Computed values

crystal  case  method  remark  base-10 logarithm of the per-site net rate in s⁻¹ at 150 °C, assuming no competing reactions  base-10 logarithm of the per-site net rate in s⁻¹ at 250 °C, assuming no competing reactions  base-10 logarithm of the per-site net rate in s⁻¹ at 350 °C, assuming no competing reactions  base-10 logarithm of the per-site net rate in s⁻¹ at 450 °C, assuming no competing reactions
a-SiO2 with a surface OH coverage of 4.1 per nm²  reaction benzotriazole → C6H4N3* + H* (by N-H scission, opening one of the surface's Si-O bonds), supercell area 1.45 nm², p_gas = 10 Pa  transition-state theory on optB88-vdW//r2SCAN+rVV10  r2SCAN+rVV10 missed its lab check on sticking probabilities; one patch of a glass that a learned potential made; the product can fall back, so it assumes a further step that takes 1 s; the slab has a lower form; with estimated vibrations  -12.0  -9.9  -10.1  -10.8